Formula, Case, Method, Remark, Interlayer relaxation between cation layers 3 and 4 relative to the bulk (numbered from the positive polar surface) [%], Interlayer relaxation between cation layers 4 and 5 relative to the bulk (numbered from the positive polar surface) [%]
Pca2_1 Hf₀.₅Zr₀.₅O₂ (111) slab in vacuum (5 cation layers), "polar axis c, Hf and Zr in alternate planes, with 2 × (F⁻ added on the positive face and O replaced by F on the negative face) per 45 Å² cell", r2SCAN+rVV10, not checked against measurements, -2.4, -0.6